intermetallic RuGa2 (I4/mmm, no. 139) by GAM -> calculated Eg 0.0 eV; vs lab value: RuGa2 (Fddd): optical gap 0.85 eV (298 K)
HfSnSe2Te2 (P-3m1, no. 164), uniaxial [0001] strain of -3.6%, laterally clamped by HSE06+D3(BJ) -> calculated Eg 0.0 eV
yttrium tungsten nitride (YWN3) (Cmcm, no. 63) by r²SCAN -> calculated Eg 1.5 eV
cadmium hafnium nitride (CdHfN2) (I-42d, no. 122), same cell size and shape as ZnHfN2 by HSE06 -> calculated Eg 2.8 eV
Pt3GeSi2 (C222, no. 21) by LDA (VWN) -> calculated Eg 0.0 eV
Y4PAsBi2 (P2/m, no. 10), same cell size and shape as Sc4PAsBi2 by BEEF-vdW -> calculated Eg 0.0 eV
KBeN (Cmce) by HSE06 -> calculated Eg 2.6 eV
intermetallic SrZnAg (P-6m2, no. 187) by optB88-vdW -> calculated Eg 0.0 eV